FeB4, (010) surface slab, ~8 Å thick | GGA-PBE (remark: doubtful) | density of states within about 0.2 eV of the Fermi level: 0.365 states/eV per atom
CrCl3, free-standing 2D crystal | GGA-PBEsol | largest spin moment on one atom: 2.836 μB
tetragonal Zr2HfN3 (I4/mmm) | GGA-PBEsol | density of states within about 0.4 eV of the Fermi level: 0.296 states/eV per atom
Mg17La2 (P63/mmc), neutral Mg-on-La antisite (18-fold site), 38-atom cell | LAK | density of states within about 0.4 eV of the Fermi level: 0.385 states/eV per atom
orthorhombic Ga6SbBi5 (Pmm2), V_Ga× defect (site 2 of 4), 24-atom supercell, elemental reference states | PET-MAD-S 1.6 (machine-learned potential) | formation energy: 1.59 eV
rhombohedral Zn4Cd4Mg2TeS9 (R3m), middle dopant pair | GGA-PBE (remark: doubtful: the cells may differ in a second way, such as a distortion that only some of them made, so their differences needn't come from the stated change) | interaction energy of the pair (negative for attraction): -0.970 eV
rhombohedral GeC3Si12 (R3) | GFN1-xTB (tight binding) | density of states within about 0.4 eV of the Fermi level: 0.238 states/eV per atom | shear modulus (Hill average): 38.32 GPa | Young's modulus (Hill average): 103.2 GPa | highest zone-centre vibration of the computed cell: 683.6 cm⁻¹ | energy of mixing from GeSi3 and CSi3 in the R-3 structure: 59.02 meV/atom | Poisson's ratio (Hill average): 0.346
rhombohedral C (R-3m) | rVV10 (remark: doubtful: the cell's symmetry or starting geometry may have kept it from a lower structure) | lattice constant c: 20.82 Å | density: 2.176 g/cm³ | mean spacing of the layers: 3.470 Å [lab value: C (pyrolytic carbon): density = 2.2 g/cm³ (pyrolytic carbon, high-temperature CVD)]
Zr2CAl MAX phase (P63/mmc), (10-10) surface, 5.7 Å film | GGA-PBE (remark: doubtful: it includes the strain energy of another functional's geometry) | surface energy: 2.16 J/m²
monoclinic MnVB8(110) surface (P2/m), slab thickness = 9.8 Å | GGA-PBE (remark: doubtful) | work function: 4.91 eV
wurtzite CdO (P63mc) | HSE | theoretical widest gap near the Fermi level: 1.211 eV | theoretical gap between filled and empty levels: 1.211 eV [lab value: CdO (rock-salt, Fm-3m): band gap = 0.8 eV (298 K, indirect)]
hexagonal GaTe (P63/mmc), sheet, 3 layers | PBE+D3(BJ) | mean distance to the nearest neighbour: 2.562 Å | height between the outermost atoms: 21.74 Å | mean spacing of the layers: 8.362 Å